First-principles data

Crystal	Symmetry	Case	Functional	Remark	Result
the gas-phase reaction Ru(cyclo[CHCHCHCHN])(EtCp) + Si(OH)4 → Ru(OSi(OH)3)(EtCp) + cyclo[CHCHCHCHNH]	-	second reactant: a molecular model of a silanol, in a model with no Si-H; surface modeled: silica	PBE0-D3(BJ)//ωB97X-D3(BJ)	not checked against measurements; the saddle lies below the separated products	enthalpy barrier at 298 K with respect to the free reactants on the singlet potential energy surface 80.8 kJ/mol
gas-phase ion-pair formation e⁻ + GaMe(OSiMe3) → GaMe⁺ + OSiMe3⁻ + e⁻	-	-	B2GP-PLYP-D3(BJ)//ωB97X-D3(BJ)	not checked against measurements	thermodynamic threshold energy at 0 K 8.04 eV
gas-phase reaction BCl2(OiPr) → BHCl2 + Me2CO	-	-	PBE0-D3(BJ)	not checked against measurements	molar enthalpy of reaction, Δ_rH_m, at 298 K 191.3 kJ/mol; ΔS_rxn at 298 K and 1 bar 176 J/(mol K)
Gd- and Ta-codoped o-ZrO2 (Pca2₁), Gd at 3.12% and Ta at 3.12% of the cation sublattice	-	zero stress, one Zr30GdTaO64 SQS supercell, coherent switching, oxygen moving across the cation planes, Pbcm pathway	LDA	not checked against measurements	polarisation switching barrier 130.1 meV per formula unit; energy of the polarization-reversed state with respect to the starting state, for a fixed dopant arrangement 0.0 meV per formula unit; c-axis spontaneous polarization, half the polarization change on switching 66.2 μC cm⁻²
an isolated pair of neutral Rb and Sn atoms	-	lowest electronic state found, head-on collision, by centre-of-mass energy	scalar-relativistic MP2	not checked against measurements	minimum approach distance at an energy of 1 eV 2.422 Å; minimum approach distance at an energy of 3 eV 2.216 Å; minimum approach distance at an energy of 10 eV 1.864 Å; minimum approach distance at an energy of 30 eV 1.544 Å; minimum approach distance at an energy of 100 eV 1.208 Å; minimum approach distance at an energy of 300 eV 0.936 Å
elementary step CH3CHCH2N(CH3)CH3* + * → CH3CHCHN(CH3)CH3* + H* on θ-CuAl2(001) with Al termination	-	-	r2SCAN+rVV10//rev-vdW-DF2	not checked against measurements	ΔEr (each adsorbed species calculated separately) 0.36 eV
α-quartz SiO2(0001) with 9.7 geminal silanols per nm²	-	recoil ejection of Si(OH)2 from the surface, Si(OH)2 with 2 Si-O bonds to the surface given 17.04 eV of translational energy straight out along the normal, its Si starting 1.00 Å under the highest atom, single run in a 1.44 nm² cell at 0 K	r2SCAN molecular dynamics	may be off, as the trajectory didn't conserve energy well	kinetic energy of Si(OH)2 along the surface normal at t = 7.45 fs 14.31 eV; kinetic energy of Si(OH)2 along the surface normal at t = 16.48 fs 9.35 eV; kinetic energy of Si(OH)2 along the surface normal at t = 26.6 fs 5.03 eV; kinetic energy of Si(OH)2 along the surface normal at t = 42.45 fs 1.42 eV; kinetic energy of Si(OH)2 along the surface normal at t = 72.28 fs 0.44 eV; kinetic energy of Si(OH)2 along the surface normal at t = 119.58 fs 0.18 eV
wurtzite-structure Al0.67Sc0.33N containing 4.17 at.% calcium and 4.17 at.% silicon relative to total cations	-	zero stress, one Al28Sc16Si2Ca2N48 SQS supercell, coherent switching path through the planar layered-hexagonal structure	r2SCAN	not checked against measurements	polarisation switching barrier 103.1 meV per formula unit; energy of the polarization-reversed state with respect to the starting state, for a fixed dopant arrangement 7.9 meV per formula unit; c-axis spontaneous polarization, half the polarization change on switching 111.5 μC cm⁻²
N occupying the oxygen site in amorphous 3:1:1 In-Ga-Zn oxide	-	site: O, original neighbors: Zn 1.96 Å, Zn 2.06 Å, In 2.08 Å, Zn 2.14 Å	r2SCAN	a learned potential made the glass; not checked against measurements, and a related check on crystals missed; a single hole may be bound too weakly; one site in one model; in a larger cell the conduction band may take its electrons	effective correlation energy U 0.58 eV
Al(C2H5)3 + BH3 → AlH(C2H5)2 + BH2CH2CH3 (gas-phase ligand exchange)	-	-	ωB97X-D3(BJ)	-	ΔrS(298 K, 1 bar) 37.1 J/(mol K); ΔZPVE from reactants to products 1.6 kJ/mol
Al3YN4	Cm	Si replacing N (Si_{N}), ordered alloy, Wyckoff position 2a, coordinated by 4 Al at an average distance of 2.02 Å	r2SCAN	this charge state isn't settled	Bader charge of the Si atom in charge state +5 1.90 e; Bader charge of the Si atom in charge state +4 1.82 e; Bader charge of the Si atom in charge state +2 -0.65 e; Bader charge of the Si atom in charge state 0 -2.18 e; Bader charge of the Si atom in charge state -1 -2.72 e
Be,O-codoped wurtzite Al0.75Sc0.25N with 2.08% of the cation sites occupied by Be and 2.08% of the anion sites by O	-	zero stress, single Al35Sc12BeN47O SQS, monodomain state	HSE06	not checked against measurements	33 component of the piezoelectric stress tensor e 2.29 C/m²; 31 component of the piezoelectric stress tensor e -0.69 C/m²; 15 component of the piezoelectric stress tensor e -0.25 C/m²; clamped-film piezoelectric coefficient e31,f -1.91 C/m²
monoclinic HfO2	P21/c	Se on O's site, on the O site with 4 Hf neighbours at a mean 2.20 Å, net spin 0 μB at charge +4 and 1 μB at charge +3, in a metastable form at charge +3	DD-r2SCAN + one-dimensional multiphonon theory with HSE06 coupling	it has rearranged away from the named sites; one charge is never the lowest (negative U); an unsure charge correction; the host also self-traps holes; the repulsion is overstated; depends on where the coupling is taken; such values missed their lab check badly, and real capture can be far faster	direct multiphonon hole capture cross-section at 300 K, charge state +3 2.1e-23 cm²
amorphous Ti37Al27C36 with one added Hf atom	-	relaxed from the largest voids, site-averaged	RPBE on r2SCAN geometries	not checked against measurements; a learned potential made the glass	dissolution energy relative to bulk Hf -0.25 eV
H3O⁺-promoted hydrolysis of the Si–O bond in the Hf silicate model cluster Si(OH)3-OHf(OH)3 in water	-	associative pathway, 3 additional explicit waters, etchant concentration 1 mol/L	LC-ωPBE-D3(BJ)/SMD//B3LYP-D4	this method missed its lab check; the change with temperature is unreliable; the metal has fewer neighbors than in many solids, so may react far more easily than its film; the metal may hold too few waters; forms with a further bridge, which can be much lower, were left out	lg(k/s⁻¹) per bond from Eyring theory at 80 °C and c(etchant) = 1 mol/L 1.9; lg(k/s⁻¹) per bond from Eyring theory at 160 °C and c(etchant) = 1 mol/L 3.8
low-density amorphous structure of InGaZnO4 at 5.24 grams per cubic centimetre	-	O atom (bonded to 1 In and 2 Zn at 1.87 to 2.00 Å), sample 3, generated by quenching, no defect introduced	HSE06 on r2SCAN geometries	such values missed their lab check; a learned potential made the glass	¹⁷O quadrupolar coupling constant C_Q 5.38 MHz
MoO2Cl2 + HI → MoO(OH)Cl2I (addition, gas phase)	-	-	ωB97M-V//ωB97X-D3(BJ)	not checked against measurements	H(products) − H(reactants) at 298 K 7.7 kJ/mol; Gibbs free energy of the products relative to the reactants at 100 °C and 1 bar 58.7 kJ/mol; Gibbs free energy of the products relative to the reactants at 200 °C and 1 bar 72.5 kJ/mol; Gibbs free energy of the products relative to the reactants at 300 °C and 1 bar 86.3 kJ/mol; Gibbs free energy of the products relative to the reactants at 400 °C and 1 bar 99.9 kJ/mol
gaseous HfH(NMe2)3⁻	-	doublet, anion of: tris(dimethylamido)hydridohafnium	ωB97X-D3(BJ)	more diffuse functions might bind the anion more; the ion is at best metastable	net atomic charge of hafnium in the Hirshfeld scheme 0.34 e; net Hirshfeld charge on the single-atom hydrogen ligand of the central hafnium -0.26 e; Hirshfeld charge of the most electron-rich dimethylamido ligand -0.41 e; highest net Hirshfeld charge of any dimethylamide ligand -0.33 e; Hirshfeld spin population on the Hf atom 0.75; net Hirshfeld spin population at the lone H ligand of the central Hf 0.03
layer of SiO2 on top of Si3N4	-	O atom (bonded to 3 Si at 1.69 to 1.75 Å; 4.0 Å from the defect's centre; 0.4 Å into the amorphous SiO2 from the interface) at an O vacancy (charge +2; 2.7 Å into the amorphous SiO2 from the interface) in a stack	PBEsol ΔSCF on HSE06 geometries	atoms' shifts narrowly missed their lab check; one small model of the interface	O 1s core-electron binding energy shift (ΔCEBE), zeroed at the interior average of the amorphous SiO2 film without the defect 2.73 eV; O 1s ΔBE (initial-state part, ref. mean BE inside a-SiO2 without the defect) 3.13 eV; core-hole relaxation contribution to the O 1s chemical shift vs. the defect-free a-SiO2 interior average -0.40 eV
HfO2:Ba (Pca2₁, 3.12% cation-site substitution, 1.56% of O sites vacant for charge balance)	-	(001)-oriented film at 0% biaxial strain, single Hf31BaO63 special quasirandom structure	r2SCAN+rVV10	-	average transverse effective charge Z*T of Ba 2.86 e; average transverse effective charge Z*T of Hf 5.18 e; average transverse effective charge Z*T of O -2.60 e
the reaction RhO(Cp)* → Rh(Cp)* + O* on Rh(211)	-	-	harmonic transition-state theory on r2SCAN+rVV10//rev-vdW-DF2	the same calculation in rev-vdW-DF2 missed its lab check on barriers; the barrier may be far too high, as the path may not begin at the reactant's lowest pose; the slab's lower magnetic state isn't used	log10 of the reverse rate constant in s⁻¹ at 300 °C, per site at unit coverages 7.9
gas-phase dissociative electron attachment e⁻ + ZrCl2(OEt) → ZrCl(OEt)⁻ + Cl	-	-	ωB97M-V//ωB97X-D3(BJ)	not checked against measurements	thermodynamic threshold energy at 0 K 4.30 eV
reaction Ru(PhEt)(chd)* → Ru(cyclo[C(CHCH3)CHCHCHCHCH])(chd)* + H* on Ru(0001) precovered with 1.3 PhEt per nm²	-	1.59 nm² cell, PhEt: ethylbenzene, chd: 1,3-cyclohexadiene	harmonic transition-state theory on optB88-vdW//rev-vdW-DF2	the same calculation in rev-vdW-DF2 missed its lab check on clean surfaces' barriers; may be too fast, as any rise to the separated fragments isn't counted	200 °C forward rate constant, log10(k/s⁻¹) 9.0; 300 °C forward rate constant, log10(k/s⁻¹) 9.8; 400 °C forward rate constant, log10(k/s⁻¹) 10.3
amorphous indium gallium zinc oxide with an atomic ratio of In:Ga:Zn = 1:3:2	-	Ga atom (bonded to 4 O at 1.81 to 1.89 Å) (the higher in coupling of 2 such), sample 4, generated by quenching, no defect introduced	r2SCAN with semicore states	such values missed their lab check; a learned potential made the glass	⁷¹Ga quadrupolar coupling constant C_Q 20.9 MHz
CCC adsorbed on the Si-terminated CoSi2(111) surface	-	-	optB88-vdW//rev-vdW-DF2	the same calculation in rev-vdW-DF2 missed its lab check; the surface itself rearranges	E_f (vs. CH4(g), H2(g)) 6.42 eV
amorphous Al2O3 with 7.2 OH per nm²	-	reaction [CH3O3S]* + MoCl5 → Cl* + [CH3O3S]MoCl4 at a full inhibitor layer of methanesulfonic acid (bound by MeSO3H + OH* → CH3SO3* + H2O; 3.6 per nm²), 1.11 nm² cell, gas at 10 Pa	transition-state theory on optB88-vdW//r2SCAN+rVV10	not checked against measurements; in the adsorbed product the ligand only bridges to the surface; one patch of a glass that a learned potential made; the slab has a lower form; with estimated vibrations	Arrhenius-form activation energy for release of the gaseous product from the surface at 400 °C 1.46 eV; decadic logarithm of the rate constant for release of the gaseous product from the surface in s⁻¹ at 400 °C 9.8
gaseous AlH(iPr)⁻	-	singlet, anion of: hydrido(isopropyl)aluminium	ωB97X-D3(BJ)	-	net atomic charge of aluminum in the Hirshfeld scheme -0.28 e; net Hirshfeld charge on the single-atom hydrogen ligand of the central aluminum -0.26 e; Hirshfeld charge on the isopropyl group -0.46 e
an adlayer of NH2 on Pt(111)	-	1.29 nm² cell	r2SCAN+rVV10//rev-vdW-DF2	-	E_f per adsorbate at 0.8 nm⁻² (average, referenced to NH3(g) and H2(g)) -0.31 eV; E_f per adsorbate at 3.1 nm⁻² (average, referenced to NH3(g) and H2(g)) -0.19 eV; E_f per adsorbate at 4.7 nm⁻² (average, referenced to NH3(g) and H2(g)) -0.08 eV; E_f per adsorbate at 6.2 nm⁻² (average, referenced to NH3(g) and H2(g)) 0.03 eV; E_f per adsorbate at 9.3 nm⁻² (average, referenced to NH3(g) and H2(g)) 0.15 eV; E_f per adsorbate at 10.9 nm⁻² (average, referenced to NH3(g) and H2(g)) 0.21 eV
Al–acac bond breaking (Al(acac)I* → AlI* + acac*) on the Al/Sc-terminated Al3Sc(111) slab	-	acac: acetylacetonate	RPBE//rev-vdW-DF2	this method puts whole depositions too far uphill	ΔEr (each adsorbed species calculated separately) -0.24 eV
a shorted capacitor of tetragonal (P4mm) KNbO3 (001) between SrO-ended SrNbO3(001) electrodes	-	17 cation planes thick, ending in NbO2, cubic perovskite SrNbO3 strained to fit the film, abrupt single-domain model	spin-polarized r2SCAN+rVV10 on geometries relaxed without spin	the same calculation in HSE06 missed its lab check; sensitive to the k-mesh; carriers spilled into the film in r2SCAN+rVV10, so barriers and fields reflect a pinned band edge, not the interface; rough, as the potential in the film isn't linear	electron Schottky barrier height with polarization pointing away from the interface -0.48 eV; electron SBH at the interface on the head side of the polarization vector -0.38 eV; Φp (P pointing away from the interface) 2.44 eV; hole Schottky barrier height with polarization pointing toward the interface 2.34 eV
Ruddlesden-Popper Sr2TiO4 supercell (4 f.u.) in which Ba replaces 2 of the Sr atoms	-	lowest arrangement found, stress-free, space group Pmma	PBEsol	not checked against measurements	lowest zone-centre optical mode frequency (28-atom cell, LO–TO splitting neglected) 58 cm^-1; maximum optical phonon frequency at Γ (28-atom cell, LO–TO splitting neglected) 788 cm^-1
gas-phase oxidative addition MoCp(CO)(NO) + H2 → MoH2Cp(CO)(NO)	-	-	PW6B95-D3(BJ)//ωB97X-D3(BJ) (ωB97X-V for some structures)	the same calculation in ωB97M-V missed its lab check on activation energies	transition-state enthalpy at 298 K (relative to the separated reactants, quintet path, step 1 of 2) 183.2 kJ/mol